When Ho₃Cu₄Sn₄ (C2/m) is calculated with r²SCAN, the volumetric mass density is 9.12 g cm⁻³, the formation energy with respect to competing phases is 7 meV/atom and the D(E_F) is 0.21 per eV per atom.